Calculated properties

Calculations on CoNi2Sn4 in C2/m with HSEsol+SOC yield a near-Fermi-level density of states (DOS, window half-width ≈ 0.2 eV) of 0.370 states/eV per atom.
With PET-OMat-S (machine-learned potential), we obtain for Sn substituting for Sb (next to 4 Al) in In2Al3As3Sb2 in Imm2 (1 in 10) a substitution energy of 1.1 eV.
Calculations on Pb_{In} in Ag1 In1 Te2 in I-42d, No. 122 (1/8 substitution) with SCAN+rVV10 (remark: doubtful: it includes the strain energy of another functional's geometry) yield a substitution energy of 1.0 eV.
Calculations on the (10-10) surface of Al3 Ir1 Ru2 Sc3 in P-62m, No. 189 (t_film = 17.6 Å) with r2SCAN+SOC yield a theoretical energy gap of 0.0 eV.